First-principles data

- In6AsSb5 [P4mm], neutral Sb vacancy (site 1 of 5), 24-atom cell: LDA DOS within ~0.4 eV of E_F 0.447 states/eV per atom
- PdTl2F6 (palladium thallium fluoride) [P-3m1, trigonal], Pb dopant on a Tl site (Pb_Tl), 1 out of 6: PET-OMat-S (machine-learned potential) energy of substitution -1.13 eV
- PtPdS4 (platinum palladium sulfide) [C2/m, monoclinic]: rVV10 K_0 54 GPa
- Ru5Co4Ni [P4/m]: BLYP DOS within ~0.4 eV of E_F 1.359 states/eV per atom, spin polarisation of the electronic states near the Fermi level -0.61 %, maximum local spin moment 0.758 Bohr magnetons